Relaxed structures from a DFT study of CoCp(CO)2 adsorbed on Co/Si-terminated CoSi(100) precovered with 1.9 (Cp) per nm²

They can include metastable forms and reference structures, such as a clean host or a free molecule. Learned potentials proposed many of the starting structures, and made any amorphous part.

A slab (C22Co65H20O2Si64), relaxed in rev-vdW-DF2 with the first 64 atoms held:
173
Lattice="12.4992 0 0 0 12.4992 0 0 0 27.5" pbc="T T F"
Co 0 2.219 6
Co 6.25 2.219 6
Co 3.125 5.344 6
Co 9.374 5.344 6
Co 0 8.469 6
Co 6.25 8.469 6
Co 3.125 11.594 6
Co 9.374 11.594 6
Si 0.983 0 6.055
Si 7.232 0 6.055
Si 4.107 3.125 6.055
Si 10.357 3.125 6.055
Si 0.983 6.25 6.055
Si 7.232 6.25 6.055
Si 4.107 9.374 6.055
Si 10.357 9.374 6.055
Si 4.687 0.58 6.874
Si 10.937 0.58 6.874
Co 2.468 1.562 6.929
Co 8.718 1.562 6.929
Si 1.562 3.704 6.874
Si 7.812 3.704 6.874
Co 5.593 4.687 6.929
Co 11.842 4.687 6.929
Si 4.687 6.829 6.874
Si 10.937 6.829 6.874
Co 2.468 7.812 6.929
Co 8.718 7.812 6.929
Si 1.562 9.954 6.874
Si 7.812 9.954 6.874
Co 5.593 10.937 6.929
Co 11.842 10.937 6.929
Co 4.687 2.468 8.21
Co 10.937 2.468 8.21
Co 1.562 5.593 8.21
Co 7.812 5.593 8.21
Co 4.687 8.718 8.21
Co 10.937 8.718 8.21
Co 1.562 11.842 8.21
Co 7.812 11.842 8.21
Si 0.58 1.562 8.264
Si 6.829 1.562 8.264
Si 3.704 4.687 8.264
Si 9.954 4.687 8.264
Si 0.58 7.812 8.264
Si 6.829 7.812 8.264
Si 3.704 10.937 8.264
Si 9.954 10.937 8.264
Co 5.344 0 9.138
Co 11.594 0 9.138
Si 3.125 0.983 9.084
Si 9.374 0.983 9.084
Co 2.219 3.125 9.138
Co 8.469 3.125 9.138
Si 0 4.107 9.084
Si 6.25 4.107 9.084
Co 5.344 6.25 9.138
Co 11.594 6.25 9.138
Si 3.125 7.232 9.084
Si 9.374 7.232 9.084
Co 2.219 9.374 9.138
Co 8.469 9.374 9.138
Si 0 10.357 9.084
Si 6.25 10.357 9.084
Co 0.014 2.237 10.425
Co 6.271 2.225 10.427
Co 3.131 5.346 10.429
Co 9.4 5.334 10.416
Co 0.013 8.46 10.408
Co 6.272 8.465 10.406
Co 3.148 11.607 10.419
Co 9.39 11.604 10.424
Si 0.985 0.015 10.472
Si 7.237 0.011 10.507
Si 4.114 3.127 10.492
Si 10.355 3.121 10.514
Si 0.977 6.242 10.514
Si 7.243 6.237 10.474
Si 4.114 9.375 10.465
Si 10.357 9.36 10.483
Si 4.725 0.564 11.309
Si 10.938 0.562 11.308
Co 2.485 1.563 11.316
Si 1.572 3.686 11.342
Si 7.83 3.676 11.328
Co 5.592 4.692 11.333
Si 4.685 6.798 11.309
Si 10.96 6.788 11.336
Co 8.743 7.766 11.3
Si 1.564 9.94 11.293
Si 7.825 9.952 11.27
Co 5.605 10.927 11.32
Co 11.852 10.908 11.281
Co 8.718 1.538 11.389
Co 11.852 4.66 11.387
Co 2.435 7.819 11.351
Co 4.708 8.669 12.523
Co 4.749 2.438 12.61
Co 10.956 2.436 12.609
Co 1.593 5.564 12.633
Co 7.858 5.599 12.575
Co 10.975 8.699 12.57
Co 1.601 11.848 12.564
Co 7.835 11.844 12.611
Si 3.702 10.876 12.741
Si 0.592 1.575 12.814
Si 3.737 4.645 12.829
Si 9.956 4.648 12.833
Si 6.851 7.771 12.775
Si 6.83 1.47 12.902
Si 0.598 7.753 12.895
Si 9.979 10.943 12.857
Co 8.493 9.319 13.314
Si 3.186 0.908 13.425
Si 6.319 4.075 13.446
Si 0.043 10.294 13.396
Co 11.638 12.426 13.39
Co 2.293 3.004 13.527
Co 8.428 3.064 13.549
Co 11.617 6.14 13.535
Si 3.183 7.169 13.484
Si 9.42 7.178 13.545
Si 6.41 10.213 13.472
Si 9.473 0.871 13.643
Co 5.349 6.21 13.554
Co 2.244 9.297 13.581
Co 5.228 12.313 13.632
Si 0.075 3.991 13.703
Co 4.595 10.085 14.723
C 2.096 9.78 15.257
C 1.84 3.611 15.44
C 10.677 6.085 15.448
C 4.72 11.767 15.445
C 9.164 2.514 15.481
C 5.732 6.992 15.523
C 9.127 1.017 15.602
C 2.378 2.302 15.627
H 10.083 3.083 15.587
H 2.385 4.536 15.621
H 6.639 6.395 15.64
C 9.537 7.051 15.558
C 7.863 3.007 15.732
C 0.347 3.54 15.655
H 10.531 5.031 15.671
C 11.876 6.821 15.652
H 3.418 2.105 15.891
H 0.355 6.39 15.862
C 5.764 8.413 15.894
C 7.756 0.723 16.039
C 1.279 1.432 16.042
H 7.643 4.041 16
H 4.166 5.45 16.008
C 4.448 6.502 15.986
H 8.589 6.718 15.99
C 11.511 8.178 16.013
C 10.148 8.303 16.01
H 6.696 8.962 16.032
H 9.945 0.505 16.127
C 7.021 1.873 16.095
C 0.118 2.146 16.069
H 9.591 9.22 16.209
H 7.38 12.217 16.219
H 1.39 0.373 16.278
H 11.646 1.742 16.343
H 5.962 1.935 16.336
H 12.404 4.311 16.299
H 12.22 8.965 16.262
O 1.815 10.158 16.327
C 3.714 7.558 16.52
C 4.533 8.74 16.507
O 4.532 12.324 16.478
H 2.703 7.497 16.921
H 4.345 9.614 17.132

A slab (C22Co65H20O2Si64), relaxed in rev-vdW-DF2 with the first 64 atoms held:
173
Lattice="12.4992 0 0 0 12.4992 0 0 0 30" pbc="T T F"
Co 0 2.219 6
Co 6.25 2.219 6
Co 3.125 5.344 6
Co 9.374 5.344 6
Co 0 8.469 6
Co 6.25 8.469 6
Co 3.125 11.594 6
Co 9.374 11.594 6
Si 0.983 0 6.055
Si 7.232 0 6.055
Si 4.107 3.125 6.055
Si 10.357 3.125 6.055
Si 0.983 6.25 6.055
Si 7.232 6.25 6.055
Si 4.107 9.374 6.055
Si 10.357 9.374 6.055
Si 4.687 0.58 6.874
Si 10.937 0.58 6.874
Co 2.468 1.562 6.929
Co 8.718 1.562 6.929
Si 1.562 3.704 6.874
Si 7.812 3.704 6.874
Co 5.593 4.687 6.929
Co 11.842 4.687 6.929
Si 4.687 6.829 6.874
Si 10.937 6.829 6.874
Co 2.468 7.812 6.929
Co 8.718 7.812 6.929
Si 1.562 9.954 6.874
Si 7.812 9.954 6.874
Co 5.593 10.937 6.929
Co 11.842 10.937 6.929
Co 4.687 2.468 8.21
Co 10.937 2.468 8.21
Co 1.562 5.593 8.21
Co 7.812 5.593 8.21
Co 4.687 8.718 8.21
Co 10.937 8.718 8.21
Co 1.562 11.842 8.21
Co 7.812 11.842 8.21
Si 0.58 1.562 8.264
Si 6.829 1.562 8.264
Si 3.704 4.687 8.264
Si 9.954 4.687 8.264
Si 0.58 7.812 8.264
Si 6.829 7.812 8.264
Si 3.704 10.937 8.264
Si 9.954 10.937 8.264
Co 5.344 0 9.139
Co 11.594 0 9.139
Si 3.125 0.983 9.084
Si 9.374 0.983 9.084
Co 2.219 3.125 9.139
Co 8.469 3.125 9.139
Si 0 4.107 9.084
Si 6.25 4.107 9.084
Co 5.344 6.25 9.139
Co 11.594 6.25 9.139
Si 3.125 7.232 9.084
Si 9.374 7.232 9.084
Co 2.219 9.374 9.139
Co 8.469 9.374 9.139
Si 0 10.357 9.084
Si 6.25 10.357 9.084
Co 0.011 2.222 10.422
Co 6.261 2.214 10.418
Co 3.137 5.34 10.422
Co 9.386 5.347 10.417
Co 0.016 8.477 10.421
Co 6.261 8.479 10.425
Co 3.145 11.596 10.419
Co 9.399 11.6 10.42
Si 0.984 0.001 10.49
Si 7.237 0.009 10.489
Si 4.106 3.112 10.492
Si 10.355 3.114 10.492
Si 0.981 6.255 10.486
Si 7.232 6.251 10.494
Si 4.112 9.377 10.496
Si 10.362 9.369 10.492
Si 4.702 0.554 11.345
Co 2.473 1.523 11.321
Co 8.724 1.536 11.322
Si 1.568 3.696 11.283
Si 7.806 3.704 11.281
Co 5.604 4.664 11.301
Co 11.843 4.676 11.334
Si 4.693 6.821 11.304
Si 10.953 6.801 11.343
Co 2.486 7.778 11.301
Co 8.727 7.776 11.318
Si 1.579 9.935 11.295
Si 7.83 9.955 11.281
Co 5.611 10.936 11.341
Co 11.86 10.927 11.344
Si 10.954 0.552 11.352
Co 4.701 2.449 12.587
Co 10.947 2.445 12.592
Co 1.611 5.618 12.593
Co 7.863 5.627 12.61
Co 4.736 8.735 12.614
Co 10.958 8.693 12.584
Co 1.626 11.845 12.595
Co 7.884 11.88 12.596
Si 9.975 4.678 12.819
Si 3.733 10.926 12.829
Si 9.995 10.936 12.832
Si 0.584 1.512 12.858
Si 6.833 1.531 12.858
Si 3.739 4.665 12.855
Si 0.593 7.766 12.87
Si 6.864 7.798 12.853
Co 2.201 3.094 13.347
Co 8.478 9.351 13.345
Co 8.434 3.115 13.351
Si 0.102 4.003 13.44
Si 6.328 4.055 13.443
Co 5.339 6.195 13.407
Co 2.227 9.302 13.388
Si 6.391 10.286 13.448
Co 11.648 6.101 13.548
Si 3.22 7.188 13.461
Si 0.12 10.241 13.456
Si 3.164 0.958 13.581
Si 9.41 0.983 13.594
Si 9.427 7.203 13.581
Co 11.665 12.335 13.564
Co 5.399 12.35 13.56
C 10.71 5.945 15.434
C 4.422 12.199 15.447
C 10.688 12.167 15.434
C 3.339 0.732 15.572
C 9.606 0.698 15.58
H 10.557 4.879 15.606
C 9.584 6.929 15.575
H 4.227 11.142 15.627
H 10.496 11.109 15.607
C 11.93 0.318 15.667
C 5.661 0.353 15.674
C 11.923 6.651 15.663
H 0.392 6.193 15.862
H 0.36 12.296 15.893
H 6.592 12.336 15.901
H 2.379 0.445 16.014
H 8.647 0.402 16.019
H 8.617 6.597 15.97
C 5.381 1.726 16.059
C 11.649 1.681 16.085
C 4.031 1.938 16.051
C 10.298 1.89 16.092
C 11.583 8.001 16.076
C 10.221 8.149 16.085
H 3.533 2.89 16.244
H 12.415 2.416 16.333
H 6.142 2.47 16.292
H 9.79 2.827 16.329
H 12.315 8.765 16.335
H 9.673 9.063 16.319
H 12.143 4.455 17.724
H 10.253 6.317 18.246
O 1.993 7.144 18.206
C 11.725 4.668 18.705
C 1.195 6.718 18.933
C 10.709 5.654 18.976
C 12.077 4.006 19.926
H 0.301 3.203 20.039
Co 0.004 6.068 19.993
C 10.484 5.645 20.368
H 9.806 6.294 20.915
C 11.34 4.635 20.958
C 0.51 7.054 21.317
H 11.399 4.403 22.019
O 0.839 7.726 22.202
